Simulation summary

Task: estimate the ωB97M-V//ωB97X-D3(BJ) result for the gas-phase dissociation GaCl2(SMe) → GaCl(SMe) + Cl (remark: not checked against measurements).
Answer: bond dissociation energy (BDE) at 0 K 4.22 eV

Q: What does RPBE give for an adsorbed cobalt cluster of 6 atoms on clean TiC(100) (minimum-energy configuration found, non-reacted with the surface) (remark: the same calculation in r2SCAN+rVV10 missed its lab check; rests on an intact structure that is metastable against reacting with the surface)?
A: The single-atom removal energy, referenced to an isolated adatom on the surface is 0.75 eV and the ΔE of fission into supported clusters of size 4 and 2 is 1.07 eV.

Q: What does HSE06 give for wurtzite GaN in which Zn replaces 2.08% of the cations and O replaces 2.08% of the anions (zero stress, single Ga47ZnN47O SQS, monodomain state) (remark: the same calculation in r2SCAN+rVV10 missed its lab check)?
A: The d33 piezoelectric coefficient is 2.6 pm/V, the d31 piezoelectric coefficient is -1.4 pm/V, the d15 piezoelectric coefficient is -3.0 pm/V and the effective piezoelectric coefficient d33,f of a clamped film along c is 1.97 pm/V.

Task: estimate the LDA result for a 5-layer stack of WS2 in AbA BcB CbC AcA CbC stacking (site order: bottom to top, uppercase = anion) (remark: not checked against measurements).
Answer: valence band edge referenced to the upper vacuum level -5.305 eV and conduction-band minimum (CBM) measured from the upper-surface vacuum level -4.353 eV

Task: estimate the HSE06 result for Au hopping between interstitial positions in diamond-cubic Ge (Fd-3m, cubic) (path: the lowest for long-range travel, charge +1) (remark: an unconfirmed saddle; the same calculation in r2SCAN missed its lab check).
Answer: activation volume for migration (positive when the barrier increases with pressure) -2.7 Å3, ∂E_m/∂ε_biax in the (001) plane, tensile strain positive 16 meV/%, (∂E_m/∂ε)_min over orientations, uniaxial stress along [110], tension positive 8 meV/% and largest (most positive) strain coefficient of the migration energy among orientations, under uniaxial tension along [110] 8 meV/%

Q: What does LC-ωPBE-D3(BJ)/SMD//B3LYP-D4 give for the aqueous cleavage of the Si-O bond of Si(OPO(OH)2)(OSiH3)2-OSiH3 (a cluster model of SiO2) by HF2⁻ (3 additional explicit water molecules, 1 M etchant, associative pathway, not the lowest path found) (remark: this method missed its lab check)?
A: The maximum Gibbs energy rise from the reactants or any minimum to a later transition state at 25 °C is 32.2 kJ/mol.

Q: What does HSE06 on r²SCAN geometries give for an O atom (bonded to 2 In, 1 Ga and 1 Zn; 3.53 Å from the defect) at an O vacancy holding two H (charge +2; as one H on metal and a hydroxyl; the missing O was bonded to 2 In and 2 Zn; nearest metals In at 2.2 Å, In at 2.6 Å, Zn at 2.7 Å, Zn at 3.0 Å and In at 3.8 Å) in amorphous In-Ga-Zn oxide (In:Ga:Zn = 2:1:2) (remark: such values missed their lab check; a learned potential made the glass; the structure isn't a minimum in HSE06; the sign means little, as η is near 1)?
A: The electric quadrupole coupling constant C_Q of the O-17 nucleus is -0.85 MHz.

Task: estimate the CCSD(T)//ωB97X-D3(BJ) result for the gas-phase dissociative ionization e⁻ + PH2(OSiMe3) → PH2 + OSiMe3⁺ (rearranged) + 2 e⁻ (remark: not checked against measurements).
Answer: 0 K thermochemical threshold energy 10.00 eV